1. gas-phase dissociative ionization e⁻ + AlBr3(thf) → AlBr3⁺ + THF + 2 e⁻, thf: tetrahydrofuran: r²SCAN-D4//ωB97X-D3(BJ) (remark: not checked against measurements) thermochemical threshold at 0 K 11.76 eV
2. cyclo[CH(O)CH$_2$CH$_2$CHCHCH]* → cyclo[CCHCH(O)CH$_2$CH$_2$CH]* + H* on W(110): harmonic transition-state theory on r²SCAN+rVV10//rev-vdW-DF2 (remark: the same calculation in rev-vdW-DF2 missed its lab check on barriers) decadic logarithm of the forward rate coefficient in s⁻¹ at 200 °C 9.8, decadic logarithm of the forward rate coefficient in s⁻¹ at 300 °C 10.4, decadic logarithm of the forward rate coefficient in s⁻¹ at 400 °C 10.9, common logarithm of the rate constant of the back reaction in s⁻¹ per site, at 300 °C and unit coverages 3.3
3. FeI$_2$(CO)⁻ + CO⁺ ion-pair channel of gas-phase FeI$_2$(CO)$_2$ under electron impact: ωB97M-V//ωB97X-D3(BJ) (remark: not checked against measurements; a ground state's spin is unsure) thermochemical threshold at 0 K 12.02 eV
4. InGaZnO4 [P2/m], S on O's site, with its cations ordered, on the O site with 2 Ga + 2 Zn neighbours at a mean 1.99 Å, net spin 1 μB at charge +3 and 0 μB at charge +2, in a metastable form at charge +3: HISS (remark: one charge is never the lowest (negative U); an unsure charge correction) mass-weighted lattice relaxation ΔQ between the +3 and +2 charge states 4.73 amu^½ Å, maximum atomic displacement between charge states +3 and +2 0.37 Å
5. α-cristobalite SiO$_2$(101) slab bearing 4.9 single silanols (≡Si-OH) per square nanometer of surface, band of the antisymmetric Si-O stretch of O bonded to two Si (one mode per cell) at the reacting site after the step O-H* + Si(nPr)Cl3 → O-SiCl3* + C3H8, lateral cell size 1.6 nm²: GGA-PBEsol (remark: not checked against measurements; the product may have lower forms; rough, from few k-points) per-cell infrared absorption intensity summed over x and y in the surface plane 16 km/mol
6. hydroxylated monoclinic-phase HfO$_2$ ($\bar{1}$11), OH site density 2.3 per nm² terminal plus 2.3 per nm² bridging, reaction O-H* + (O)2Hf(NEtMe)2* → (O)3Hf(NEtMe)* + HNEtMe (later ligand exchange; following O-H* + Hf(NEtMe)4 → O-Hf(NEtMe)3* + HNEtMe and then O-H* + O-Hf(NEtMe)3* → (O)2Hf(NEtMe)2* + HNEtMe; the grafted Hf is bonded to three O of the surface), 1.31 nm² slab cell: RPBE//r²SCAN+rVV10 (remark: not checked against measurements) E$_{rxn}$ to fully separated products 1.28 eV, E$_{rxn}$ to the isolated products, best site sampled -0.06 eV, reaction energy to the adsorbed products, before desorption 0.33 eV, E$_{des}$ of the gaseous product 0.95 eV
7. Rh [Fm$\bar{3}$m], Ge substituting for Rh at an intrinsic stacking fault (ISF) on (111): RPBE on r²SCAN geometries (remark: not checked against measurements) E$_{seg}$ at the site nearest the fault plane, negative for binding -0.101 eV
8. Ru(0001)-p(2×2)-O (θ = 1/4, hcp sites), surface Ru atom (bonded to 9 Ru, and to F of the adsorbate; 1.2 Å below the adsorbate-free surface's top heavy atom; one of 2 alike) beside reacted XeF2 (split into Xe (on Ru) and 2 × F (on Ru)), 0.99 nm⁻² coverage: RPBE ΔSCF on r²SCAN+rVV10 geometries (remark: its lab check passed, but had no case like this; other products may be lower) ruthenium 3d5/2 electron binding energy below the Fermi level after calibration against a single experimental peak 280.06 eV, Ru 3d5/2 relative binding energy (substrate line set to zero) 0.06 eV
9. Mo on Ta's site in amorphous Ir45Ta55, mean over sites: r²SCAN (remark: not checked against measurements; a learned potential made the glass; only 2 sites gave a value; sites were chosen for an easy hop of the host's atom) binding energy with an adjacent tantalum vacancy, positive when binding is favorable -0.49 eV, hopping barrier to a neighbouring vacant Ta site 0.93 eV
10. amorphous mixed oxide of indium, gallium and zinc in the atomic proportions 1:4:1, O atom (bonded to 1 In and 2 Ga; 2.84 Å from the defect) at an O vacancy (charge 0; the missing O was bonded to 1 In and 2 Ga; nearest metals Ga at 1.6 Å, Ga at 1.7 Å, In at 2.0 Å, Ga at 3.0 Å and Ga at 3.3 Å): HSE06 on r²SCAN geometries (remark: such values missed their lab check; a learned potential made the glass) ¹⁷O C_Q 5.65 MHz
11. amorphous Si3N4 with 4.3 NH2 and 4.3 NH per nm², reaction RuO4 → RuO4* (in which the surface's Si-N bond parts), 1.16 nm² cell, gas at 10 Pa: transition-state theory on optB88-vdW//r²SCAN+rVV10 (remark: r2SCAN+rVV10 missed its lab check on sticking probabilities; an electron probably moves on adsorption; an unconfirmed saddle; its edge-sharing tetrahedra may be unusually reactive; its electronic state is in doubt; one patch of a glass that a learned potential made; the slab has a lower form; with estimated vibrations) log10 of net reaction events per site per second at 150 °C, disregarding competing reactions -3.6, log10 of net reaction events per site per second at 250 °C, disregarding competing reactions -3.1, log10 of net reaction events per site per second at 350 °C, disregarding competing reactions -4.2, log10 of net reaction events per site per second at 450 °C, disregarding competing reactions -5.3
12. AlH adsorbed on Al-terminated Al3Ta(110): r²SCAN+rVV10//rev-vdW-DF2 (remark: the same calculation in rev-vdW-DF2 missed its lab check) formation energy with respect to solid Al and gas-phase H$_2$ 0.55 eV